Computed values

1. trigonal SnCs₂F₆ (P-3m1): DFT-r2SCAN static dielectric constant 6.3